In-Ga-O in the amorphous phase (In:Ga at. ratio 1:5), O atom (bonded to 1 In and 2 Ga; 2.56 Å from the defect) at interstitial H (charge -1; as H on metal; nearest metals Ga at 1.7 Å, In at 1.8 Å, Ga at 2.3 Å, In at 2.8 Å and Ga at 3.6 Å); HSE06 on r²SCAN geometries (remark: such values missed their lab check; a learned potential made the glass; usually not the lowest form at this charge); ¹⁷O QCC (C_Q) 6.10 MHz
Ga-Zn-O in the amorphous phase (Ga:Zn at. ratio 5:1), O atom (of a hydroxyl; neighbours Ga at 1.89 Å (which has 4 O), Ga at 1.89 Å (3 O); H at 0.973 Å; 0.97 Å from the defect) at an O vacancy holding two H (charge +2; as one H on metal and a hydroxyl; the missing O was bonded to 3 Ga; nearest metals Ga at 1.8 Å, Ga at 2.0 Å, Ga at 2.2 Å, Ga at 3.1 Å and Zn at 3.6 Å); r²SCAN ΔSCF (remark: a learned potential made the glass; without the cell's charged background, about 0.2 eV higher per unit of positive charge); O 1s core-level binding energy shift relative to the O average in the defect-free film 2.10 eV
aqueous cleavage of the Si-O bond of Si(OH)3-OC(O)CH3 (a cluster model of deposited SiO2) by water, 3 further explicit waters, in pure water, associative path; PBE0-D3(BJ)/SMD//B3LYP-D4 (remark: this method missed its lab check; rough, as its top isn't a saddle); Gibbs free energy of activation ΔG‡ at 25 °C for the greatest climb from the reactants or any previously reached minimum 37.8 kJ/mol; log10 of the Eyring rate constant per bond (s⁻¹) in pure water at 25 °C 6.2
gas-phase dissociation Mo(EtCp)H2 → MoH2 + EtCp; CCSD(T)//ωB97X-D3(BJ) (remark: not checked against measurements); bond strength (BDE, 0 K) 3.62 eV
SiO2-covered Si(001) (model #3), Si atom (bonded to 4 Si at 2.43 to 2.51 Å; 1.8 Å from the defect's centre; 3.4 Å into the Si from the interface) at a Si vacancy with added H (charge 0; spin moment 1 μB; 3.0 Å into the Si from the interface) in a stack; HSE06 ΔSCF (remark: atoms' shifts narrowly missed their lab check; one small model of the interface; the mean of any spin-split line; atoms move off their sites; the frozen core made Si's shifts 12% too large in test molecules); BE(Si 2p) − mean BE(Si 2p inside defect-free Si) 0.25 eV
WC (P-6m2), Be migration by the vacancy mechanism, on C's site, paired with a vacancy of C; optB86b-vdW on r²SCAN geometries (remark: not checked against measurements); Eb(solute–vacancy), with Eb > 0 for attraction 0.37 eV
V_O–N complex near the m-HfO2(001)/a-SiO2 interface, 0.5 Å into the monoclinic HfO2 from interface 2; HSE06 (remark: one site in one model); total spin moment in charge state +1 0.00 μ_B; length of the shortest bond formed by the N atom, with Si, charge state +1 1.661 Å; IAO atomic charge of N for the defect in charge state +1 -1.04 e
reaction Ir(cod)(Cp)* → Ir(cod)* + (Cp)* on Ir(111) precovered with 7.4 O per nm², 1.61 nm² cell, cod: 1,5-cyclooctadiene; optB88-vdW//rev-vdW-DF2 (remark: the same calculation in rev-vdW-DF2 missed its lab check on clean surfaces' barriers; DFT didn't follow the whole path); activation energy from the adsorbed reactant 1.58 eV
ferroelectric orthorhombic hafnium oxide, complex formed by a titanium atom occupying a hafnium lattice site and a scandium atom occupying a hafnium lattice site, charge 0, spin 1/2, about C1 symmetry, nucleus: Ti with 7 O at 1.98 to 2.28 Å, part of the defect, 2.03 Å from the atom with the most spin; r²SCAN on HSE06 geometries (remark: a lower, rearranged state exists; the electron may be partly the host's own); local spin population from Voronoi analysis -0.036 electrons
In-Zn-O in the amorphous phase (In:Zn at. ratio 1:5), O atom (bonded to 4 Zn; 3.19 Å from the defect) at an O vacancy (charge +2; the missing O was bonded to 4 Zn; nearest metals Zn at 2.2 Å, Zn at 2.2 Å, Zn at 2.3 Å, Zn at 2.6 Å and In at 2.9 Å); LAK on r²SCAN geometries (remark: such values missed their lab check; a learned potential made the glass); ¹⁷O QCC (C_Q) 4.36 MHz
Al/Ru-terminated RuAl(110) with adsorbed CHCCCC; rev-vdW-DF2 (remark: this method missed its lab check); formation energy (reference species: CH4(g), H2(g)) 7.15 eV
α-cristobalite SiO2(101) surface with 4.9 single silanol groups per nm², band of the Si-O stretch of OH bonded to Si (mixed with the motion of the slab's own bonds; 2 modes per cell) at the reacting site before the step O-HfCl3* + tBuOH → O-HfCl2(OtBu)* + HCl (earlier: HfCl4 binds at O-H and loses Cl as HCl), 1.6 nm² cell; PBEsol (remark: not checked against measurements); out-of-plane IR intensity per cell 3.9 km/mol
Ga-Zn-O in the amorphous phase (Ga:Zn at. ratio 1:5), O atom (bonded to 4 Zn; 3.15 Å from the defect) at an O vacancy (charge +2; the missing O was bonded to 1 Ga and 2 Zn; nearest metals Zn at 2.2 Å, Zn at 2.3 Å, Ga at 2.7 Å, Ga at 3.1 Å and Zn at 3.3 Å); LAK on r²SCAN geometries (remark: such values missed their lab check; a learned potential made the glass; includes a lasting rearrangement of the glass); ¹⁷O QCC (C_Q) -2.00 MHz
solid Zn4(C7H14NO2)4(Me)4 (C7H14NO2 has SMILES CC(C)N(C(=O)[O-])C(C)C), molecular crystal, space group P41, 4 formula units per primitive cell; rev-vdW-DF2; ρ 1.372 g cm⁻³; lattice constant a 12.794 Å; lattice constant c 26.583 Å
substitutional Mn on Ir sites at the IrAl(110)/TaN(0001) interface (WC-type TaN, Ta-terminated), one solute atom per 1.14 nm², matched at 9:16 surface cells, rotated by 5.9°, TaN strained by -0.4% and -4.2%; RPBE (remark: not checked against measurements; an idealized interface, with no sites tried inside the TaN); solute segregation energy to the energetically preferred site from a substitutional site in bulk IrAl (negative if bound) 0.58 eV
bare W(110), surface W atom (bonded to 10 W, and to Ga of the adsorbate; level with the adsorbate-free surface's top heavy atom; one of 3 alike) beside the adsorbed product of the step GaMe3 → GaMe2* + Me*, coverage 0.88 per nm²; PBEsol ΔSCF on r²SCAN+rVV10 geometries (remark: its lab check passed, but had no case like this; the product may have lower forms); W 4f7/2 binding energy (referenced to the Fermi level, calibrated to one measured line) 31.16 eV; XPS chemical shift of W 4f7/2 from the substrate component -0.23 eV
single F-for-O substitution in amorphous-phase In2O3, at an O site originally bonded to In at 2.15 Å, In at 2.17 Å, In at 2.20 Å, In at 2.33 Å; DD-PBE0 (remark: a learned potential made the glass; not checked against measurements; one site in one model); Fermi level, counted upwards from the conduction band minimum, at which the ion takes two electrons and parts into a neutral O vacancy and a distant ion (charge +1) 0.63 eV
adsorbate-free Co(0001), Cl atom (in Cl4Ta; bonded to Ta, and to Co of the surface; one of 2 alike) of the adsorbed product of the step TaCl5 → TaCl4* + Cl*, coverage 1.19 per nm²; r²SCAN ΔSCF on r²SCAN+rVV10 geometries (remark: its lab check passed, but had no case like this; the product may have lower forms); Cl 2p3/2 binding energy (referenced to the Fermi level, calibrated to one measured line) 198.75 eV
ZnTe (F-43m), Fe on Zn's site, net spin 4 μB at charge 0 and 3 μB at charge -1; HSE06 (remark: such values missed their lab check); Franck–Condon shift dFC in charge state 0, from the geometry of charge state -1 0.14 eV; dimensionless Huang–Rhys coupling constant S for the defect relaxing in charge state 0 from its charge -1 geometry 8.3; effective phonon energy ħΩ in charge state 0, along the 0/-1 configuration coordinate 15 meV; Franck–Condon shift dFC in charge state -1, from the geometry of charge state 0 0.14 eV; dimensionless Huang–Rhys coupling constant S for the defect relaxing in charge state -1 from its charge 0 geometry 8.1; effective phonon energy ħΩ in charge state -1, along the 0/-1 configuration coordinate 16 meV
Nb (niobium) (Im-3m, no. 229), manganese interstitial migration; r2SCAN (remark: not checked against measurements; a lower path may be missing; activation energies built on it missed their lab check); 3D migration barrier 0.14 eV
In-Zn-O in the amorphous phase (In:Zn at. ratio 1:2), O atom (bonded to 4 Zn at 1.93 to 2.03 Å), defect-free, quenched sample 6; HSE06 on r²SCAN geometries (remark: such values missed their lab check; a learned potential made the glass; the sign means little, as η is near 1); ¹⁷O QCC (C_Q) -1.78 MHz
SiH3/NbSi2(10-12) (Si termination, N(CH3)2 precoverage 3.9 nm⁻²), 1.53 nm² cell; rev-vdW-DF2 (remark: this method missed its lab check on clean surfaces); formation energy (reference species: SiH4(g), H2(g)) -0.45 eV; change in adsorbate binding energy from the clean surface (positive = weakened, negative = strengthened) 0.46 eV
Re (rhenium) (P63/mmc, no. 194), dissolved Mn; optB86b-vdW on r²SCAN geometries (remark: the same calculation in r2SCAN missed its lab check on differences between solutes); equilibrium activation energy for diffusion by the vacancy mechanism, relative to its most stable site 4.84 eV
OsSi (osmium monosilicide) (Pm-3m, no. 221), free-standing 1.15 nm diameter [100] nanowire, 24 atoms per repeat, as Os12Si12, 300 K, current along the wire; PBEsol on rescaled r²SCAN geometries (remark: not checked against measurements; run without spin, though it may be magnetic); G_ball 11.7 G₀; Sharvin conductance per unit cross section GSh/A 0.876 ×10¹⁵ S/m²; ballistic conductance per unit area relative to bulk 1.97; σ/σ_bulk (same constant τ) 0.950
Si4O5N2/Si(001) stack, O atom (bonded to 2 Si at 1.61 to 1.62 Å with an angle of 163°; 2.7 Å from the defect's centre; 0.6 Å into the amorphous Si4O5N2 from the interface) at a regular Si-Si bond with added O (charge 0; 0.9 Å into the Si from the interface) in a stack; HSE06 (remark: one small model of the interface); IAO atomic charge of oxygen in the electronic ground state -0.91 e
reaction HCOOH* → HCO* + OH* on Ru(0001) precovered with 1.3 dmpd per nm², 1.59 nm² cell, dmpd: 2,4-dimethylpentadienyl; r²SCAN+rVV10//rev-vdW-DF2 (remark: the same calculation in rev-vdW-DF2 missed its lab check on clean surfaces' barriers; the clean surface's cell may differ in width); ΔEa,app (covered − clean), with gas-phase reference states 0.05 eV
non-crystalline In–Ga–Zn oxide with [In]:[Ga]:[Zn] = 1:3:6, O atom (bonded to 1 Ga and 3 Zn; 3.52 Å from the defect) at interstitial H (charge -1; as a hydroxyl; nearest metals Zn at 2.5 Å, Ga at 2.5 Å, Zn at 2.5 Å, Ga at 2.7 Å and Zn at 3.0 Å); LAK on r²SCAN geometries (remark: such values missed their lab check; a learned potential made the glass; metals trap two of the electrons, and in HSE06 such forms are almost never as stable as charge +1; includes a lasting rearrangement of the glass); ¹⁷O QCC (C_Q) 1.50 MHz
adsorbate-free Rh(111), S atom (in CH3S; bonded to C, and to 3 Rh of the surface) of reacted MeSH (split into CH3S (on Rh) and H (on Rh)), coverage 1.01 per nm²; PBEsol ΔSCF on r²SCAN+rVV10 geometries (remark: its lab check passed, but had no case like this; other products may be lower); S 2p3/2 binding energy (referenced to the Fermi level, calibrated to one measured line) 163.08 eV
antiparallel bilayer of boron phosphide in Ab Ac stacking, sites lettered from the bottom, anions in capitals; optB86b-vdW (remark: not checked against measurements); energy relative to Ab Ba stacking -11.51 meV per unit cell; interlayer spacing d (between the facing atomic planes) 3.842 Å
Al2O3(1-102) (α phase, hydroxylated, terminal OH: 4.1 nm⁻², bridging OH: 4.1 nm⁻²), reacted SiMe3Cl (split into C3H9Si (on O) and Cl (on Al)), coverage 0.82 per nm²; r²SCAN on r²SCAN+rVV10 geometries (remark: other products may be lower); adsorbate-induced vacuum level shift relative to the adsorbate-free surface -0.19 eV
(0001) surface of β-Si3N4 covered by 6.0 NH2 and 6.0 NH per nm², reaction N-H* + FeCp2 → N-Fe(C5H5)* + CpH (first ligand exchange), 1.50 nm² cell; r²SCAN+rVV10 (remark: its electronic state is in doubt); zero-point energy correction to the activation energy from the adsorbed state -0.18 eV; zero-point vibrational contribution to the energy of the activated complex, relative to the separated reactants -0.16 eV
4H-silicon carbide, complex formed by a germanium atom occupying a silicon lattice site and an aluminum atom occupying a silicon lattice site, 4H polytype, charge 0, spin 1/2, on the hexagonal site of Si and the hexagonal site of Si, about C1 symmetry, nucleus: C with 3 Si at 1.85 to 1.87 Å and 1 Al at 2.01 Å, with the most spin; r²SCAN on HSE06 geometries (remark: probably depends on the cell's size; in a test radical the isotropic part was over 25% off the all-electron value); carbon-13 contact hyperfine coupling 17.2 MHz; dipolar ¹³C hyperfine coupling constant T (A∥ = a_iso + 2T) 13.0 MHz